When rhombohedral perovskite LaAlO<sub>3</sub> is calculated with DFT (PBE), the density is 6.36 g/cm³, the energy above competing phases is -21 meV/atom and the cohesive energy is 6.68 eV/atom. When it is measured, the density is 6.51 g/cm³ (pseudocubic perovskite, single crystal, 298 K).
We ran r2SCAN meta-GGA on the Li-Cd-Sn compound Li<sub>2</sub>CdSn (space group #225) and found that its density is 5.47 g/cm³, its energy above competing phases is 39 meV/atom, its cohesive energy is 2.19 eV/atom and its states at Fermi level is 0.30 per eV per atom.
We ran r²SCAN+U on the praseodymium cobalt oxide Pr<sub>4</sub>Co<sub>2</sub>O<sub>9</sub> (space group #3) and found that its density is 7.26 g/cm³ and its energy above competing phases is 75 meV/atom.
We ran r²SCAN+U on the barium nickel tungsten oxide Ba<sub>2</sub>NiWO<sub>6</sub> (space group #164) and found that its density is 6.99 g/cm³ and its energy above competing phases is 140 meV/atom.
We ran r²SCAN+U on the lithium iron fluoride LiFe<sub>2</sub>F<sub>6</sub> (space group #150) and found that its density is 3.77 g/cm³.
When EuH<sub>2</sub>S<sub>2</sub> (space group #164) is calculated with r²SCAN+rVV10, the density is 3.55 g/cm³, the energy above competing phases is 95 meV/atom and the cohesive energy is 3.67 eV/atom.
We ran r2SCAN meta-GGA on the calcium beryllium nitride CaBe<sub>5</sub>N<sub>4</sub> (space group #82) and found that its density is 3.05 g/cm³, its energy above competing phases is 111 meV/atom and its cohesive energy is 5.16 eV/atom.
When NaGeN (space group #186) is calculated with r²SCAN+rVV10, the density is 4.35 g/cm³ and the cohesive energy is 3.60 eV/atom.
We ran r2SCAN meta-GGA on the calcium cobalt osmium silicide Ca<sub>2</sub>CoOsSi<sub>2</sub> (space group #115) and found that its density is 5.57 g/cm³, its energy above competing phases is -16 meV/atom, its cohesive energy is 4.91 eV/atom and its states at Fermi level is 0.51 per eV per atom.
We ran r2SCAN meta-GGA on La2Cu2O5 (space group Pbam) and found that its density is 7.21 g/cm³ and its cohesive energy is 5.71 eV/atom.
We ran DFT (PBE) on T2-Mo<sub>5</sub>SiB<sub>2</sub> and found that its density is 8.65 g/cm³, its energy above competing phases is 2 meV/atom, its cohesive energy is 6.49 eV/atom and its states at Fermi level is 0.62 per eV per atom. Experimentally, it has a density of 8.8 g/cm³ (T2, tetragonal D8).
When Mg<sub>5</sub>Se<sub>4</sub>I<sub>2</sub> (space group #164) is calculated with r²SCAN+rVV10, the density is 4.39 g/cm³, the energy above competing phases is 17 meV/atom and the cohesive energy is 3.46 eV/atom.